Computed values

Formula	Method	d_min (film–substrate) [Å]	Potential step due to the interface dipole [eV]
C2/m Al2O3(100) covered by Cmcm YGe(111)	r2SCAN+rVV10	2.53	0.32
P4mm BaTiO3(110) covered by Im-3m Ta(110)	r2SCAN+rVV10	2.08	1.32